First-principles data

crystal & space group & system & measured & method & remark & result \\
\hline
SmRh$_{3}$C & Pm$\bar{3}$m, cubic & (111) surface & - & DFT (r2SCAN) & - & work function 4.26 eV \\
Sr$_{7}$CaTa$_{16}$O$_{48}$ & Cm, monoclinic & - & - & r2SCANh & - & theoretical VBM–CBM gap 4.76 eV \\
LiGeTe$_{2}$ & P$\bar{1}$, triclinic & - & - & hybrid DFT (HSE06) & - & theoretical smallest valence-to-conduction band separation at the same k-point 1.23 eV; theoretical band-gap energy (incl. SOC) 0.94 eV \\
GaSe$_{2}$ & P$\bar{1}$, triclinic & - & - & a fit to the RPA's screening (on r2SCAN's bands) & - & range-separation parameter of the model dielectric function 1.19 Å⁻¹ \\
Ti$_{2}$PtN & Cmcm, orthorhombic & - & - & DFT-PBEsol & - & bulk elastic modulus 235 GPa \\
HgZn$_{2}$S$_{3}$ & Fdd2, orthorhombic & - & - & r2SCAN+rVV10 & - & shear elastic modulus 26 GPa; modulus of elasticity 70 GPa \\
MoCuGe$_{24}$Si$_{32}$P$_{6}$ & P1, triclinic & - & - & DFT (r2SCAN) & - & density 3.72 g/cm^3; signed distance to the hull of all other phases (positive above) 111 meV per atom; E$_{coh}$ 4.21 eV/atom; electronic DOS g(E$_{F}$) 0.00 per eV per atom \\
Nb$_{2}$MoO$_{8}$ & P1, triclinic & - & - & hybrid DFT (HSE06) & - & theoretical smallest valence-to-conduction band separation at the same k-point 3.81 eV \\
Pt$_{3}$SnBi$_{5}$ & P31m, trigonal & - & - & DFT-PBEsol & - & bulk elastic modulus 63 GPa \\
BiScSe$_{3}$ & P2$_{1}$/m, monoclinic & neutral Se-site vacancy & - & r2SCAN+rVV10 & - & total magnetic moment difference (cell with one vacancy minus perfect cell) 0.00 μB \\
Pr$_{3}$TaO$_{4}$Br$_{6}$ & P6$_{3}$/m, hexagonal & - & - & hybrid DFT (HSE06) & 4f levels left out & theoretical VBM–CBM gap 4.13 eV \\
Ca2Pt6Ge & C2/m & - & - & DFT (r2SCAN) & - & net spin moment 0.00 μ_B/atom \\
Ti$_{3}$InO & Cmcm, orthorhombic & (130) surface & - & DFT (r2SCAN) & on (130), with the saddle 0.50 eV below the gas & r2SCAN E$_{act}$ for surface dissociation of H$_{2}$ (gas-phase initial state) 0 eV \\
Ce$_{3}$Au$_{2}$Sb$_{3}$ & P6$_{3}$/mmc, hexagonal & - & - & DFT (r2SCAN) & - & ΔH$_{f}$ -1.14 eV/atom \\
Zr$_{2}$Si$_{3}$ & Fmmm, orthorhombic & - & - & DFT (r2SCAN) & - & net spin moment 0.00 μ_B/atom \\
DyScTe & P4/nmm, tetragonal & (100) surface & - & DFT (r2SCAN) & - & surface formation energy 0.93 J m⁻² \\
ordered Sc$_{0.25}$Al$_{0.75}$N & Cm, monoclinic & interstitial Al & - & the study of a defect (r2SCAN, against HSE06's band edges) & - & E$_{f}$(defect) at E$_{F}$ = (E$_{V}$ + E$_{C}$)/2 for the most favorable chemical potentials 2.00 eV; ΔE$_{f}$ of the interstitial (E$_{F}$ at mid-gap, μ of the pure element) 1.79 eV \\
Fe$_{3}$CoGa & Cm, monoclinic & - & - & r2SCAN+rVV10 & - & ΔH$_{f}$ -0.12 eV/atom \\
Pt$_{2}$Te & Pnma, orthorhombic & - & - & DFT (r2SCAN) & - & net spin moment 0.00 μ_B/atom \\
YRh$_{3}$B$_{2}$ & P6/mmm, hexagonal & - & - & r2SCAN+rVV10 & - & bulk elastic modulus 231 GPa \\
tetragonal BiOBr & P4/nmm & start: r²SCAN & band gap 2.7 eV & GW (G0W0 from r2SCAN) & - & theoretical VBM–CBM gap 3.54 eV \\
Sc$_{2}$Se$_{2}$S & C2/m, monoclinic & - & - & derived from HSE06, and from the study of doping limits (r2SCAN+rVV10, against HSE06's band edges) & - & separation of the n-type and p-type Fermi-level pinning energies 1.71 eV \\
Mg6NiO8 & Fm-3m & - & - & DFT (r2SCAN) & - & ΔH$_{f}$ -2.60 eV/atom \\
ordered Mg$_{0.2}$Hg$_{0.8}$Se & I$\bar{4}$m2, tetragonal & - & - & HSE06 with spin-orbit coupling & - & theoretical VBM–CBM gap 0.30 eV \\